Simulation summary

Compound	Space group	Functional	Remark	Magnetic moment per atom [μ_B/atom]
HgCo4Te4	I4/mmm	r²SCAN+rVV10	-	0.00
Fe3Co3Be2	P4mm	revTPSS	-	1.34
Zr2GeN4	Cmce	r2SCAN	-	0.00
GaCr2VN2	#63	r2SCAN	-	0.00
MgTeO3	#148	r2SCAN	-	0.00
NaHg4SbTe3	#215	r2SCAN	-	0.00
MgMnTc2O6	#146	r²SCAN+U	the magnetic order is undecided	0.00
YTi3O6	#206	r²SCAN+U	-	0.00
Sr3MoTe5	#2	r2SCAN	-	0.00
GdZn3O4	P-1	r2SCAN	-	0.00
MgMn3O4	#215	r2SCAN	-	0.00
LaAuS	#142	r²SCAN+rVV10	-	0.00
Ir2Zn3Sn5	#164	r2SCAN	-	0.00
Ga4SnO8	#10	r²SCAN+rVV10	-	0.00
Ni4Pd3Cu	#99	r2SCAN	the magnetic order is undecided	0.42
ScPO4	#88	r2SCAN	-	0.00
Mn4AlSnGe	#139	r2SCAN	the magnetic order is undecided	0.00
CuGe2O5	#11	r2SCAN	-	0.00
Li2Mn3GeO6	P31m	r²SCAN+U	-	0.00
BaYNiO4	#62	r²SCAN+U	the magnetic order is undecided	0.14
Sr2GeO3	P21/c	r2SCAN	-	0.00
Hf2NbFe	#44	r2SCAN	-	0.00
NbVO4F2	#4	r²SCAN+rVV10	-	0.00
MgPNS2	#147	r²SCAN+rVV10	-	0.00
Na8MgIn6TiS16	R-3m	HSE06	-	0.00
PtIn2GeS5	C2/m	r²SCAN+rVV10	-	0.00
PtTiF7	#139	r²SCAN+rVV10	-	0.00
Sr3WP4	Pbca	r2SCAN	-	0.00
YIn4N5	#4	r2SCAN	-	0.00
AlSn2Se5F	#12	r²SCAN+rVV10	-	0.00
KP	#19	r²SCAN+rVV10	-	0.00
U2ReIr3	#194	r2SCAN	-	0.67